Ta₃W₄Mo (R3, rhombohedral), neutral W-on-Ta antisite (W_{Ta}), vs. pure elements, 32 atoms/cell by r²SCAN+rVV10 → formation energy 0.16 eV